First-principles data

## amorphous In-Ga-Zn-O (In:Ga:Zn = 1:3:6), O atom (bonded to 1 Ga and 3 Zn; 3.27 Å from the defect) at an O vacancy holding two H (charge +2; as one H on metal and a hydroxyl; the missing O was bonded to 4 Zn; nearest metals Zn at 1.8 Å, Zn at 2.1 Å, Zn at 2.7 Å, Zn at 2.9 Å and Ga at 3.5 Å)
HSE06 on r²SCAN geometries results
remark: such values missed their lab check; a learned potential made the glass
C_Q (e²qQ/h) of ¹⁷O: 1.67 MHz

## non-crystalline Ga-Zn oxide of metal composition Ga:Zn = 2:1, O atom (neighbours Ga at 1.92 Å (which has 4 O), Zn at 1.95 Å (3 O), Zn at 2.00 Å (4 O), Ga at 2.12 Å (5 O); 2.38 Å from the defect) at an O vacancy holding two H (charge 0; as two H on metals; the missing O was bonded to 2 Ga and 1 Zn; nearest metals Ga at 2.0 Å, Zn at 2.0 Å, Ga at 2.3 Å, Ga at 3.2 Å and Ga at 3.2 Å)
HSE06 on r²SCAN geometries results
remark: such values missed their lab check; a learned potential made the glass; the sign means little, as η is near 1
C_Q (e²qQ/h) of ¹⁷O: 2.47 MHz
electric-field-gradient (EFG) asymmetry η: 0.95

## amorphous In-Ga-Zn-O (In:Ga:Zn = 4:2:3), O atom (bonded to 2 In and 2 Zn; 3.18 Å from the defect) at an O vacancy holding one H (charge -1; as H on metal; the missing O was bonded to 1 In, 1 Ga and 2 Zn; nearest metals Ga at 1.7 Å, Zn at 1.9 Å, Zn at 1.9 Å, In at 2.6 Å and Ga at 3.2 Å)
r2SCAN meta-GGA results
remark: such values missed their lab check; a learned potential made the glass; metals trap two of the electrons, and in HSE06 such forms are almost never as stable as charge +1
C_Q (e²qQ/h) of ¹⁷O: 2.51 MHz
electric-field-gradient (EFG) asymmetry η: 0.47

## non-crystalline Ga-Zn oxide of metal composition Ga:Zn = 1:5, O atom (bonded to 4 Zn at 1.87 to 2.02 Å) (the higher in coupling of 2 such), non-defective cell, melt-quench realization 6
LAK on r²SCAN geometries results
remark: such values missed their lab check; a learned potential made the glass
C_Q (e²qQ/h) of ¹⁷O: 2.31 MHz

## amorphous In-Ga-Zn-O (In:Ga:Zn = 3:2:1), O atom (bonded to 1 In, 1 Ga and 1 Zn at 1.91 to 2.09 Å), non-defective cell, melt-quench realization 5
r²SCAN with semicore states results
remark: such values missed their lab check; a learned potential made the glass
C_Q (e²qQ/h) of ¹⁷O: 3.57 MHz

## non-crystalline Ga-Zn oxide of metal composition Ga:Zn = 1:1, O atom (bonded to 1 Ga and 2 Zn at 1.81 to 1.95 Å), non-defective cell, melt-quench realization 5
r²SCAN with semicore states results
remark: such values missed their lab check; a learned potential made the glass
C_Q (e²qQ/h) of ¹⁷O: 4.89 MHz

## amorphous In-Ga-Zn-O (In:Ga:Zn = 3:1:1), O atom (bonded to 2 In and 2 Zn; 3.58 Å from the defect) at an O vacancy with one H 2.1 Å away (charge -1; as H on metal; the missing O was bonded to 1 In and 3 Zn; the metals nearest to the vacant site are Zn at 1.6 Å, Zn at 1.9 Å, In at 2.0 Å, Zn at 2.7 Å and Zn at 3.3 Å)
LAK on r²SCAN geometries results
remark: such values missed their lab check; a learned potential made the glass; it may ionize in a larger cell; metals trap two of the electrons, and in HSE06 such forms are almost never as stable as charge +1; the sign means little, as η is near 1
C_Q (e²qQ/h) of ¹⁷O: -1.33 MHz

## amorphous In-Ga-Zn-O (In:Ga:Zn = 1:2:1), O atom (bonded to 1 In and 2 Ga; 3.76 Å from the defect) at interstitial H (charge +1; as a hydroxyl; nearest metals Ga at 2.4 Å, Ga at 2.5 Å, Zn at 2.9 Å, In at 3.1 Å and Ga at 3.2 Å)
LAK on r²SCAN geometries results
remark: such values missed their lab check; a learned potential made the glass
C_Q (e²qQ/h) of ¹⁷O: 5.10 MHz

## non-crystalline Ga-Zn oxide of metal composition Ga:Zn = 5:1, O atom (bonded to 3 Ga; 3.33 Å from the defect) at interstitial H (charge -1; as a hydroxyl; nearest metals Ga at 2.4 Å, Ga at 2.5 Å, Ga at 2.6 Å, Ga at 2.6 Å and Ga at 2.9 Å)
r2SCAN meta-GGA results
remark: such values missed their lab check; a learned potential made the glass; metals trap two of the electrons; includes a lasting rearrangement of the glass
C_Q (e²qQ/h) of ¹⁷O: 5.05 MHz
electric-field-gradient (EFG) asymmetry η: 0.70

## non-crystalline In-Ga oxide of metal composition In:Ga = 1:1, O atom (bonded to 2 In and 1 Ga; 2.61 Å from the defect) at an O vacancy (charge 0; the missing O was bonded to 1 In and 2 Ga; nearest metals Ga at 1.5 Å, In at 1.6 Å, Ga at 2.6 Å, Ga at 3.3 Å and In at 3.4 Å)
LAK on r²SCAN geometries results
remark: such values missed their lab check; a learned potential made the glass
C_Q (e²qQ/h) of ¹⁷O: 4.23 MHz

## non-crystalline In-Zn oxide of metal composition In:Zn = 1:2, O atom (bonded to 3 In and 1 Zn at 2.13 to 2.33 Å), non-defective cell, melt-quench realization 7
r²SCAN with semicore states results
remark: such values missed their lab check; a learned potential made the glass
C_Q (e²qQ/h) of ¹⁷O: -2.92 MHz

## amorphous In-Ga-Zn-O (In:Ga:Zn = 1:1:2), O atom (bonded to 4 Zn; 3.06 Å from the defect) at an O vacancy holding one H (charge +1; as H on metal; the missing O was bonded to 2 Ga and 1 Zn; nearest metals Ga at 1.7 Å, Zn at 2.1 Å, Ga at 2.4 Å, Zn at 3.5 Å and Zn at 3.6 Å)
HSE06 on r²SCAN geometries results
remark: such values missed their lab check; a learned potential made the glass
C_Q (e²qQ/h) of ¹⁷O: 2.15 MHz